Crystal & Case & Functional & Remark & A$_{iso}$(¹¹⁵In) [MHz] & ¹¹⁵In hyperfine interaction along the principal axis of weakest coupling [MHz] & ¹¹⁵In HFCC (intermediate-magnitude principal component) [MHz] & A$_{max}$(¹¹⁵In) (hyperfine principal value of largest magnitude) [MHz] \\
\hline
amorphous InGaZnO$_4$ quenched at 3 K/ps & In atom (neighbours O at 2.06, 2.14, 2.17, 2.25, 2.27 and 2.37 Å; nearest metal Zn at 2.96 Å; 5.86 Å from the defect) at an O vacancy holding one H (charge 0; as H on metal; the missing O was bonded to 3 Ga; nearest metals Ga at 1.7 Å, Ga at 1.9 Å, Ga at 2.2 Å, Ga at 3.0 Å and Zn at 3.4 Å) & LAK on r²SCAN geometries & not checked against measurements; a learned potential made the glass; the isotropic part lacks core polarization; this form is never the stable one in HSE06 & 36.8 & 33.4 & 33.8 & 43.1 \\